Al2O3: α-Al2O3 with 1 O and 4 H added, in charge state +2, structure c4b865 by PBEsol => relative energy (starting structure = 0) -1.25 eV
Si: silicon with 4 Si added, in charge state +2, structure 1587c9 by PBEsol => relative energy (starting structure = 0) 1.47 eV
HfO2: polar orthorhombic HfO2 with 1 Al, 1 La and 1 O added, and 2 Hf removed, in charge state −2, structure 04ea1b by PBEsol => relative energy (starting structure = 0) -0.29 eV
SiC: 4H-SiC with 2 C and 1 O added, and 1 Si removed, in charge state −1, structure d53c9c by PBEsol => relative energy (starting structure = 0) -14.95 eV